Calculated properties

Task: estimate the HSE06 result for As$_{Si}$-C$_{O}$ in alpha-quartz silica (space group P3$_{2}$21) (μ$_{tot}$(q = +2) = 1 μB, μ$_{tot}$(q = +1) = 0 μB) (remark: it has rearranged away from the named sites; the same atoms are lower as another defect).
Answer: (2+/1+) double donor level above the valence band 1.01 eV and (2+/1+) double donor level below the conduction band 6.82 eV

Q: What does dielectric-dependent range-separated hybrid r²SCAN give for substitutional Mn on the B site (Mn_B) in freestanding monolayer h-BN (remark: such values missed their lab check)?
A: The (1+/0) donor level above the valence band is 1.78 eV, the vacuum-aligned ε(+1/0) is -6.06 eV, the (0/1−) acceptor level above the valence band is 4.53 eV and the vacuum-aligned ε(0/-1) is -3.32 eV.

Task: estimate the r2SCAN result for Mn on Hf's site in HfSiO4 (space group I41/amd) (net spin 5 μB at charge +2 and 4 μB at charge +1) (remark: the spin is unsure; one charge would lose its carrier to a band; this method missed its lab check).
Answer: (2+/1+) double donor level above the valence band -0.51 eV and (2+/1+) double donor level below the conduction band 6.50 eV

Q: What does G0W0@r²SCAN + r²SCAN relaxation energies give for an Ag$_{i}$ center in rhombohedral aluminum fluoride (remark: a lower state may be missing; the guest may have taken a host atom's site; less sure for a partly filled d or f shell; the host's gap may be too narrow; not converged with the cell's size; not checked against measurements)?
A: The (1+/1−) transition level above the valence band is 10.96 eV.

Q: What does DD-r²SCAN give for Sc$_{Si}$-C$_{i}$ in 4H-silicon carbide (k configuration on the Si sublattice, M(q = -1) = 0 μ_B, M(q = -2) = 1 μ_B)?
A: The (1−/2−) double acceptor level above the valence band is 2.84 eV and the (1−/2−) double acceptor level below the conduction band is 0.66 eV.

Q: What does r²SCAN+rVV10 with HSE06 band edges + a hydrogenic model with r²SCAN's band mass give for a Br$_{S}$ center in ordered GeSe$_{0.75}$S$_{0.25}$ (space group P$\bar{1}$) (atomically ordered alloy) (remark: this method missed its lab check)?
A: The (1+/0) donor level above the valence band is 1.44 eV and the (1+/0) donor level below the conduction band is 0.01 eV.

Task: estimate the HSE06 + a hydrogenic model with r²SCAN's band mass result for a Si$_{Al}$ center in ordered In$_{0.25}$Al$_{0.75}$P (space group P$\bar{4}$3m) (atomically ordered alloy) (remark: the host's gap may be too narrow; this method missed its lab check).
Answer: (1+/0) donor level above the valence band 2.32 eV and (1+/0) donor level below the conduction band 0.08 eV

Q: What does dielectric-dependent range-separated hybrid r²SCAN give for Ta_Se in free-standing monolayer 2H-WSe$_{2}$ (remark: such values missed their lab check)?
A: The (1+/0) donor level above the valence band is 1.36 eV, the (1+/0) donor level below the conduction band is 1.22 eV, the vacuum-aligned ε(+1/0) is -4.41 eV, the (0/1−) acceptor level above the valence band is 2.23 eV, the (0/1−) acceptor level below the conduction band is 0.35 eV and the vacuum-aligned ε(0/-1) is -3.54 eV.